Crystal & Space group & Functional & Result \\
\hline
BaLaMg2 & Pmm2 & r²SCAN & (ρλ)_max (worst transport axis) 31.6 ×10⁻¹⁶ Ω m² \\
C7H7N5S & C2/c & r2SCAN+rVV10 & electron effective mass 4.80 m_e \\